{"formula": "AgAlMnTe₃", "sg": "Cm", "xc": "HSE", "remark": "not the ground state", "avg. NN distance at the Mn site (4 neighbors) [angstrom]": 2.758}